Sn2GeBr6 [P-3m1, trigonal] by r2SCAN+rVV10 → volume per atom 32.2 Å^3/atom
SrNiCuSi2 [I-4m2, tetragonal] by r2SCAN meta-GGA → unscreened plasma frequency 5.42 eV, RMS Fermi velocity 5.98 ×10⁵ m/s, resistivity–mean free path product (ρλ) 10.7 ×10⁻¹⁶ Ω m², minimum plasma energy ħω_p 5.25 eV, largest principal plasma frequency 5.74 eV, ρ × λ (best axis) 10.7 ×10⁻¹⁶ Ω m²
Mn3Br7Cl [P3m1, trigonal] by HSE06 hybrid DFT → maximum absolute local magnetic moment on Mn (atomic-sphere integration) 4.25 μ_B, maximum absolute local magnetic moment on Cl (atomic-sphere integration) 0.11 μ_B, maximum absolute local magnetic moment on Br (atomic-sphere integration) 0.10 μ_B
AuTiS2 [P6_3/mmc, hexagonal] by HSE06 hybrid DFT → maximum absolute local magnetic moment on Ti (atomic-sphere integration) 0.69 μ_B
IrPdGe2 [Pmn21] by r2SCAN meta-GGA → minimum palladium–germanium bond distance d_min 2.44 Å, minimum iridium–germanium bond distance d_min 2.49 Å
CsNpPo2 [P63/mmc] by r2SCAN+rVV10 shifted to the HSE06 gap → long-wavelength refractive index 2.62, clamped-ion dielectric permittivity ε(∞) 6.84, index of refraction n for 589 nm light 3.10, long-wavelength Δn 0.247, Δn at 589 nm 0.470, direct-transition absorption onset at α = 1 × 10⁴ cm⁻¹ 1.88 eV
LaTiO3Br [C2/m] by HSE06 hybrid DFT → calculated band gap Eg 4.56 eV
Cu3BSe4 [I-42m, tetragonal] by r2SCAN meta-GGA → ΔHf -0.22 eV per atom
BaNp2F11 [Ibam, orthorhombic] by r2SCAN meta-GGA → minimum neptunium–fluorine bond distance d_min 2.11 Å, minimum barium–fluorine bond distance d_min 2.67 Å
KNa2PbF8 [P2/m, monoclinic] by r2SCAN shifted to the HSE06 gap → long-wavelength refractive index 1.43, clamped-ion dielectric permittivity ε(∞) 2.06, index of refraction n for 589 nm light 1.45, long-wavelength Δn 0.123, Δn at 589 nm 0.143, Abbe no. 37
C10H14N8O5 [Pmmn, orthorhombic] by r2SCAN+rVV10 → b-axis hole effective mass 2.0 m0, mh* (∥ c) 3.7 m0, hole eff. mass (a direction) 4.4 m0
RbSeH·H2O [Cmc2_1, orthorhombic] by r2SCAN+rVV10 → effective mass of electrons 0.38 m0
NaPbYBr6 [P-31c, trigonal] by HSE06 hybrid DFT → calculated band gap Eg 4.17 eV
Ca5Ga2Sn [I4/mcm] by r2SCAN meta-GGA (remark: metallic, and in good metals electrons carry most of the heat) → K/G 1.60, longitudinal wave speed cL 4.40 km s⁻¹, S-wave velocity VS 2.57 km s⁻¹, average elastic wave velocity vm 2.85 km s⁻¹, Debye temperature TD 274 K, minimum lattice thermal conductivity κ_min 0.55 W/(m·K)
MgZn2O3 [Immm] by r2SCAN shifted to the HSE06 gap → direct-transition absorption onset at α = 1 × 10⁴ cm⁻¹ 4.82 eV, calculated onset–gap separation (E_onset − E_gap) 1.27 eV, direct-transition absorption onset at α = 10 × 10⁴ cm⁻¹ 5.15 eV, α_dir(589 nm) 0.00 per μm, ideal PCE at 0.5 μm absorber thickness (direct transitions only) 0.0 %
Zr5InPb3 [P6_3/mcm, hexagonal] by r2SCAN meta-GGA → Zr 4d projected DOS at the Fermi level (states/eV per Zr atom) 0.84, In 5s projected DOS at the Fermi level (states/eV per In atom) 0.009, In 5p projected DOS at the Fermi level (states/eV per In atom) 0.34, Pb 6s projected DOS at the Fermi level (states/eV per Pb atom) 0.012, Pb 6p projected DOS at the Fermi level (states/eV per Pb atom) 0.13